Calculations on randomly distributed substitutional Re on Ta sites in tantalum metal [Im-3m, #229] (defect-to-lattice-site ratio 3.0:100) with PBEsol yield a typical Re–Re nearest-neighbor distance of 4.68 Å, a typical nearest-neighbor distance from Re to Ta of 2.76 Å and a typical Ta–Ta nearest-neighbor distance of 2.82 Å.